Computed values

r2SCAN run on GaP (F-43m) at 6.25% Sn occupancy of the Ga site (1.5×10²¹ Sn atoms per cm³), periodic arrangement of neutral dopant atoms, cell size and shape as in the undoped r2SCAN bulk (remark: not checked against measurements; rough, as the carriers share unlike valleys) finished: ⟨Δa/a⟩ expected on full cell relaxation = 0.507 %, dopant lattice expansion coefficient β = (Δa/a)/N = 3.28 Å^3, calculated bandgap variation arising from impurity-induced lattice strain alone = 0.025 eV
r2SCAN+rVV10//rev-vdW-DF2 run on dissociation SiH3N(CH3)2* → SiH2N(CH3)2* + H* on the mixed Ni/Si-terminated NiSi(111) surface precovered with 1.9 dmap per nm², 1.54 nm² cell, dmap: 1-dimethylamino-2-propoxide (remark: the same calculation in rev-vdW-DF2 missed its lab check on clean surfaces' barriers; an adsorbed state may be short-lived; the layer has a lower arrangement that the search missed) finished: transition-state energy relative to the adsorbed reactant = 0.03 eV
HSE06 on r2SCAN geometries run on In-Ga-Zn oxide (amorphous, 3:2:1 metal atomic ratio), Ga atom (bonded to 5 O; 4.00 Å from the defect) at an O vacancy (charge 0; the missing O was bonded to 1 In, 1 Ga and 1 Zn; nearest metals Zn at 2.1 Å, In at 2.3 Å, Ga at 2.5 Å, Ga at 2.6 Å and Zn at 3.2 Å) (remark: such values missed their lab check; a learned potential made the glass; the sign means little, as η is near 1) finished: ⁷¹Ga QCC (C_Q) = -15.6 MHz
r2SCAN+rVV10 run on (0001) face of beta-Si3N4 carrying 6.0 NH2 sites and 6.0 NH sites per nm², band of the rock of CH3 bonded to C (mixed with the rock of CH3 bonded to N; one mode per cell) at the reacting site after the step N-Hf(NH2)(NEtMe)2* + NH3 → N-Hf(NH2)2(NEtMe)* + HNEtMe (earlier: Hf(NEtMe)4 binds at N-H and loses NEtMe as HNEtMe, then NH3 replaces the grafted group's NEtMe with NH2, releasing HNEtMe), supercell cross-section 1.5 nm² (remark: such values missed their lab check in r2SCAN+rVV10; the product may have lower forms) finished: harmonic wavenumber = 1088 1/cm
LAK on r2SCAN geometries run on In-Ga-Zn oxide (amorphous, 10:1:1 metal atomic ratio), In atom (bonded to 5 O; to 6 O without the defect; 2.57 Å from the defect) at an O vacancy (charge 0; the missing O was bonded to 4 In; nearest metals In at 1.5 Å, In at 1.9 Å, In at 2.4 Å, In at 2.6 Å and In at 3.7 Å) (remark: such values missed their lab check, which had only other elements; a learned potential made the glass; includes a lasting rearrangement of the glass) finished: C_Q (e²qQ/h) of ¹¹⁵In = -297 MHz
optB88-vdW//rev-vdW-DF2 run on *HCHO → *HCO + *H on CH2CHCHCH2*-precovered Ru(0001), 2.0 CH2CHCHCH2* nm⁻², cell cross-section 1.02 nm^2 (remark: not checked against measurements; an adsorbed state may be short-lived) finished: ΔE_rxn (species adsorbed separately) = -0.33 eV
r2SCAN on HSE06 geometries run on BN (space group F-43m), chromium-on-boron substitution (CrB), charge -2, spin 5/2, about Td symmetry, nucleus: B with 4 N at 1.55 to 1.57 Å, 3.61 Å from the atom with the most spin, mean of 6 alike finished: ¹¹B nuclear quadrupole coupling eQV_zz/h = -0.25 MHz, spin-up minus spin-down electron count in the atom's Voronoi cell = 0.006 electrons
TASK on r2SCAN geometries run on anatase TiO2 (I41/amd) with Cl on 3.12% of the O sites (1.8×10²¹ cm⁻³), periodic array of neutral dopants, at the undoped r2SCAN lattice, site symmetry m, no spin-orbit coupling (remark: not checked against measurements) finished: electron Fermi energy (EF − Ec) with the donors replaced by host atoms and their electrons compensated by jellium = 0.435 eV
TASK run on As vacancy near the Al2O3/In-terminated InAs(001) interface, 8.2 Å into the InAs from interface 2, the lower cation-terminated (001) face of InAs against Al2O3, at a site bonded to 4 In (remark: one site in one model; a charge may be bound only by the small cell; the same calculation in HSE06 missed its lab check) finished: effective electron correlation energy, U_eff, of the defect in charge state -1 = 1.10 eV
PBEsol ΔSCF on r2SCAN+rVV10 geometries run on p(2×1)-O/Mo(110) (0.5 ML, threefold hollow), O atom (bonded to C) of intact adsorbed tricarbonyl(1,3-cyclohexadiene)ruthenium, adsorbed at an areal density of 0.89/nm² (remark: not checked against measurements; a bond of the surface opens) finished: core-level O 1s binding-energy shift (relative to O bonded to C in gaseous Ru(chd)(CO)3, after adding the adsorbate-free surface's work function) = -1.29 eV
ωB97X-D3(BJ) run on gas-phase ligand-exchange reaction ScCl3 + Ga(CH3)3 → Sc(CH3)Cl2 + Ga(CH3)2Cl finished: length of the newly formed Ga–Cl bond in the second product = 2.17 Å, Ga-Cl Mayer BO (bond formed, product 2) = 1.04, Hirshfeld (stockholder) charge on the second product's Ga atom = 0.53 e
r2SCAN run on tetragonal PbTiO3, cerium-on-titanium substitution (CeTi) finished: Ce–O nearest-neighbour bond length for charge +2 = 2.16 Å, off-centre displacement of the Ce atom at charge +2 = 0.04 Å, Ce–O nearest-neighbour bond length for charge -1 = 2.16 Å, off-centre displacement of the Ce atom at charge -1 = 0.14 Å
RPBE on rescaled r2SCAN geometries run on Ir (space group Fm-3m), Cl-O pair (Cl off-centre on a vacant Ir site and O off-centre on a vacant Ir site), supercell of 108 sites, Cl and O 2.23 Å apart on sites 2.72 Å apart, no host atom adjacent to both, 4 Ir around Cl, 2 Ir around O (remark: the same calculation in r2SCAN missed its lab check on indium's pairs in Cu and Ag; may include binding to the vacancies beside the guests; the interaction reaches far, so further shells and periodic images may matter) finished: E_bind (> 0 attractive, < 0 repulsive) = 0.873 eV
rev-vdW-DF2 run on CH3NH2* → CH2NH2* + H* step on a η2-CuAl(001) slab with Al/Cu termination, Miller indices referred to axes b < c < a (remark: not checked against measurements) finished: ΔE_rxn (species adsorbed separately) = -0.09 eV
PBE0-D3(BJ) on r2SCAN+rVV10 geometries run on amorphous porous organosilicate (SiCOH) with a 2:3 molar ratio of methyl groups to silicon (Si27C18O45H54 structural model), reaction Si-CH3 + H2S → Si-SH + CH4 of one molecule with one Si-CH3 bond, for one 1.84 Å Si–C bond selected for low transition-state energy, attacked Si coordinated by 3 O and 1 C, leaving C by 3 H and 1 Si, at 111°, 111° and 112° to the breaking bond (remark: the glass is a bond-switching model) finished: calculated Eg (Γ point, unreacted cell without the molecule) = 7.77 eV, calculated reactant-state energy gap of the cell at the Gamma point (molecule alongside) = 6.75 eV, calculated Γ-point band gap of the cell at the transition state = 5.95 eV, calculated cell bandgap at the Γ point after the reaction = 6.89 eV
CCSD(T)//ωB97X-D3(BJ) run on gas-phase dissociation Nb(O)HEt2 → NbHEt2 + O (remark: not checked against measurements; some of this molecule's thresholds have a large triples correction) finished: ΔE_diss(0 K) = 7.95 eV